Calculated properties

Task: estimate the PBEsol ΔSCF on r²SCAN+rVV10 geometries result for a C atom (in C4H10Ga; bonded to 2 H, C and Ga) of reacted GaEt3 (split into C4H10Ga (on Al and O) and C2H5 (on Al)) on pristine α-Al2O3(0001) (coverage 0.73 per nm²) (remark: not checked against measurements; other products may be lower).
Answer: core-level C 1s binding-energy shift (relative to C bonded to 2 H, C and Ga in gaseous GaEt3) 0.23 eV

Task: estimate the RPBE ΔSCF on r²SCAN+rVV10 geometries result for a C atom (in C5H5Mg; bonded to H, 2 C and Mg; one of 5 alike) of reacted MgCp2 (split into C5H5Mg (on Ni) and C5H5 (on Ni and Si)) on bare NiSi(010), in the setting Pnma, whose b is the shortest axis (coverage 0.89 per nm²) (remark: not checked against measurements; the thin slab distorts; the surface is metastable, as it has a lower form; other products may be lower; a charge-transfer final state, so the main line may lie higher).
Answer: core-level C 1s binding-energy shift (relative to C bonded to H, 2 C and Mg in gaseous MgCp2, after adding the adsorbate-free surface's work function) -0.90 eV

Q: What does PBEsol ΔSCF on r²SCAN+rVV10 geometries give for a C atom (in CO; bonded to O, and to Ni of the surface) of reacted COS (split into CO (on Ni) and S (on Al and Ni)) on pristine NiAl(110) (coverage 1.08 per nm²) (remark: not checked against measurements; other products may be lower)?
A: The core-level C 1s binding-energy shift (relative to C bonded to O and S in gaseous COS, after adding the adsorbate-free surface's work function) is -4.20 eV.

Task: estimate the RPBE ΔSCF on r²SCAN+rVV10 geometries result for a C atom (bonded to 3 H and Si; one of 3 alike) of intact adsorbed SiMe3Cl on pristine Mo(110) (coverage 0.89 per nm²) (remark: not checked against measurements; at best metastable, as a reacted form is lower).
Answer: core-level C 1s binding-energy shift (relative to C bonded to 3 H and Si in gaseous SiMe3Cl, after adding the adsorbate-free surface's work function) -1.19 eV